DFT results

| formula | space group | case | method | remark | isotropic ⁷³Ge hyperfine constant [MHz] | b(⁷³Ge) (hyperfine tensor with A∥ = a + 2b) [MHz] |
|---|---|---|---|---|---|---|
| tetragonal GeO2 | - | Co on the Ge site, charge -2, spin 3/2, about D2h symmetry, nucleus: Ge with 6 O at 1.81 to 1.93 Å, 2.84 Å from the atom with the most spin, mean of 2 alike | r²SCAN on HSE06 geometries | the isotropic part lacks core polarization | 3.29 | -0.09 |
| zinc-blende SiGe | F-43m | Cd on Si's site, an ordered alloy, charge -1, spin 1/2, about Cs symmetry, nucleus: Ge with 3 Si at 2.37 to 2.38 Å and 1 Cd at 2.63 Å, with the most spin | r²SCAN on HSE06 geometries | sensitive to the k-mesh; the isotropic part lacks core polarization | -29.4 | -15.0 |
| diamond-cubic Ge | - | substitutional W impurity, at the measured lattice, charge 0, spin 1, about Td symmetry, nucleus: Ge with 3 Ge at 2.45 Å and 1 W at 2.48 Å, 2.48 Å from the atom with the most spin, mean of 4 alike | r²SCAN on HSE06 geometries | the isotropic part lacks core polarization | 12.5 | 0.52 |
| C | Fd-3m | Ge on C's site next to Mg on C's site, charge -1, spin 1/2, about Cs symmetry, nucleus: Ge with 4 C at 1.86 to 2.01 Å and 1 Mg at 2.25 Å, part of the defect, 2.01 Å from the atom with the most spin | HSE06 | the isotropic part lacks core polarization | -10.1 | -1.28 |